At the GGA-PBE level, HfZr2N3 [C2/m] (remark: doubtful: it includes the strain energy of another functional's geometry) shows an energy relative to the C2/m order with 44% unlike pairs of 1.971 meV/atom.